Calculated properties

With PBE0-D3(BJ)//ωB97X-D3(BJ), we obtain for the gas-phase dissociative electron attachment e⁻ + VMe → V + CH3⁻ (remark: not checked against measurements; a ground state's spin is unsure) a thermodynamic threshold energy at 0 K of 2.71 eV.